First-principles data

Formula	Space group	Case	Functional	Calculated electronic band gap [eV]
Al2InGa2P3As2	#8	-	PBE	1.1
(110)-oriented Li3Cl2I surface	#139	film 5.5 angstroms in thickness	PBE0@PBE	6.8
K4ZnP2	#166	-	HSE06@PBE	1.6
In6P3SbAs2	#157	-	HSE06	0.6